Simulation summary

At the DFT-LDA level, Sc2S2Te in Immm (+4.5% biaxial strain parallel to (100), zero out-of-plane strain) shows a calculated smallest valence-to-conduction band gap at the same k-point of 1.126 eV.
At the HSE06 hybrid DFT level, Cr3N in P6322 (-1.5% (0001) biaxial strain) shows a volume of 10 A^3/atom.
At the TM level, FeCo5Al3Si3 in Imm2 (remark: doubtful: it includes the strain energy of another functional's geometry) shows a ΔEf of -0.7 eV per atom.
At the DFT (PBEsol) level, K3RbMg4Bi4 in I4mm shows a calculated bandgap energy of 0.4 eV.
According to HSE06 hybrid DFT, Ga3BN2P2 in Pm (remark: doubtful: it includes the strain energy of another functional's geometry) has a ΔEf of -0.3 eV per atom.
At the HSEsol level, Ca2ScSe3 in C2/m shows a volume of 23 A^3/atom.
At the DFT (PBEsol) level, CsBrF2 in Pnnm (at a pressure of 8 GPa) shows a mean high-frequency relative permittivity of 3.137 and an orientationally averaged refractive index in the long-wavelength limit of 1.771.
At the HSE06 hybrid DFT level, WSi5C6 in C222 shows a calculated bandgap energy of 0.0 eV.